Compound, Space group, Case, Theory, Remark, Result
MgZnGaAl2, I4mm, -, PET-OMAD-S (machine-learned potential), -, bulk modulus 63 GPa
ordered W0.25Mo0.75Ru, "P-6m2, No. 187", -, MACE-MPA-0 (machine-learned potential), -, volume 14.9 Å³ per atom
CdBiS2Br, "C2/m, No. 12", -, DFT-PBEsol, without LO-TO splitting, highest zone-center phonon 303 cm⁻¹
ordered AlAs0.8Sb0.2, "R3m, No. 160", -, DFT (LDA), -, calculated smallest direct gap 0.921 eV
ordered Hf0.5Zr0.5O2, "P-4m2, No. 115", "SL with (m, n) = (1, 1)", DFT (LDA), -, calculated band gap 4.16 eV
NiSnSeS2, C2/m, -, r2SCAN+rVV10, -, density 4.586 g/cm³; mean distance to the nearest neighbour 2.310 Å; lattice constant a 15.00 Å; lattice constant b 3.499 Å; lattice constant c 9.637 Å; β of the conventional cell 113.4 °
NaLiCo2O4, "R-3m, No. 166", "SL with (m, n) = (2, 2)", DFT-HSE06, -, calculated band gap 4.13 eV
HfPtSSe3, "P3m1, No. 156", external pressure of 1.5 GPa, DFT-HSE06, -, calculated smallest direct gap 1.558 eV
Al2BP3, P3m1, -1% biaxial strain in the (0001) plane, SevenNet-l3i5 (machine-learned potential), -, volume 17.2 Å³ per atom
Zr2NbTe2, "I4/mmm, No. 139", -, r2SCAN+D3(BJ), without LO-TO splitting, highest zone-center phonon 231 cm⁻¹
Ba3ZnN2O, "P4/mmm, No. 123", -, DFT (LDA), -, formation energy -1.51 eV per atom
Sr2Ca2Cd2P2BiSb, "Cm, No. 8", -, DFT-r2SCAN, -, formation energy -1.02 eV per atom
MoSeTe, P-3m1, -, r2SCAN+rVV10, -, volume 23.1 Å³ per atom
TiVC2, R-3m, -, DFT-PBEsol, -, phonon-limited resistivity at 300 K 22.8 μΩ cm
WGaAl2, I4/mmm, -, DFT-HSE06, -, lowest optical phonon at the zone centre (negative if imaginary) 137.5 cm⁻¹
CuZnVO4, Cmcm, -, DFT-r2SCAN, -, formation energy -1.84 eV per atom